Simulation summary

* B₂GaTa₅ [Fmmm], C substitutional on B, 1 out of 8: rMS-RPBEl density of states N(E) averaged over approximately EF ± 0.4 eV 0.432 states/eV per atom
* Hf₄MnRh₃ [P4/mmm]: rVV10 density of states N(E) averaged over approximately EF ± 0.4 eV 0.705 states/eV per atom
* CuIr₉V₂ [P4/mmm]: r2SCAN-L density of states N(E) averaged over approximately EF ± 0.4 eV 0.798 states/eV per atom
* Sc3RuGa3Ge2 [P31m]: r2SCAN+SOC density of states N(E) averaged over approximately EF ± 0.4 eV 0.262 states/eV per atom
* Hf₄MgN₅ [I4/m], neutral N interstitial, simulation box of 30 atoms: DFT (PBEsol) density of states N(E) averaged over approximately EF ± 0.4 eV 0.186 states/eV per atom
* D022 VAl3 [I4/mmm]: HSE12s+SOC (remark: doubtful: the average over energy may be far from the value at the Fermi level itself, and can even change the other way) density of states N(E) averaged over approximately EF ± 0.4 eV 0.195 states/eV per atom
* enargite AsCu₃S₄, Mg substitutional on As, 12.5% Mg doping: DFT (PBEsol) density of states N(E) averaged over approximately EF ± 0.4 eV 0.339 states/eV per atom
* Mg₄NiZn [Fmmm], Au substitutional on Zn, 1 out of 4: OFR2 density of states N(E) averaged over approximately EF ± 0.4 eV 0.414 states/eV per atom
* BiNb₂SbZr₂ [Cmcm]: DFT-LDA density of states N(E) averaged over approximately EF ± 0.4 eV 0.580 states/eV per atom
* L12 MnNi₃, Mo substitutional on Ni, 8.33% Mo doping: DFT (PBEsol) (remark: doubtful: the average over energy may be far from the value at the Fermi level itself, and can even change the other way) density of states N(E) averaged over approximately EF ± 0.4 eV 0.996 states/eV per atom, DOS spin polarization near EF 2.60 %
* Cu₂LaO₄ [I4₁/a], neutral O vacancy, simulation box of 28 atoms: HSE06 hybrid DFT density of states N(E) averaged over approximately EF ± 0.4 eV 0.058 states/eV per atom, DOS spin polarization near EF 27.84 %, total spin moment ms of the cell 6 μ_B, maximum local spin moment 0.698 μ_B
* Sc5Hf3N8 [R-3m], As substituting for N (next to 3 Hf and 3 Sc), 1 in 16: r2SCAN-L density of states N(E) averaged over approximately EF ± 0.4 eV 0.220 states/eV per atom